Calculated properties

crystal  symmetry  functional  ΔE<sub>f</sub> [eV/atom]
orthorhombic TcFeCo<sub>2</sub>  Cmcm  GGA-PBEsol  0.0